crystal & functional & shortest bond from adsorbate B to surface Ir [Å] & shortest bond from adsorbate C to surface Ir [Å] & shortest bond from adsorbate O to surface Ir [Å] & B-O bond length within the adsorbate [Å] & longest O-C bond length within the adsorbate [Å] & longest C-C bond length within the adsorbate [Å] \\
\hline
BOC(CF3)(CHC(CF3)(O)) adsorbed on Ir(100) & rev-vdW-DF2 & 2.20 & 2.09 & 2.03 & 1.41 & 1.44 & 1.54 \\